crystal; symmetry; theory; atomic volume [Å3/atom]
CdO4SnZn; Pmma; MACE-MPA-0 (machine-learned potential); 13.4
GaKOS; Pmm2; r²SCAN; 20.5
Ti5NbC3; P31m; PET-OMAD-S (machine-learned potential); 13.1
Li2HgSiSSe3; Cm; PET-MAD-S 1.6 (machine-learned potential); 23.2